Calculated properties

monoclinic hafnium oxide [P2<sub>1</sub>/c, No. 14], Mg at the Hf position paired with an O-site vacancy, on the O site with 3 Hf neighbours at a mean 2.08 Å, net spin 1 μB at charge -1 and 0 μB at charge -2, in a metastable form at charge -2 / DD-r²SCAN (remark: the host also self-traps holes; such values missed their lab check) / photoluminescence linewidth at 0 K for recombination of a valence-band hole with the defect in charge state -2: 0.51 eV